DFT results

| Formula | Symmetry | Method | Theoretical band gap [eV] |
|---|---|---|---|
| CsRbMgCdSb2 | Pmm2 | PBEsol+D3(BJ) | 0.24 |